DFT results

[DFT-r2SCAN] Ba4AlIr2O10 (space group Cmc21): energy separation to the next valence band of the same spin = 0.00 eV
[DFT-r2SCAN] Am1 Li3 S3 (space group No. 148): magnetisation μ_0M = 0.50 T, spin polarisation P(E_F) = 100 %
[DFT-r2SCAN] Ir1 Mg1 O6 Y2 (space group No. 146): effective mass of conduction electrons within the a–b plane = 7.5 m_0, effective mass of electrons along the crystallographic c axis = 12 m_0
[DFT-r2SCAN] Sc2RuAu (space group P4/mmm): 3d orbital population per Sc atom (occupied states) = 1.8, occupied Sc 3d band centre relative to E_F = -2.36 eV, 4d orbital population per Ru atom (occupied states) = 7.6, occupied Ru 4d band centre relative to E_F = -2.00 eV, 5d orbital population per Au atom (occupied states) = 9.5, occupied Au 5d band centre relative to E_F = -5.63 eV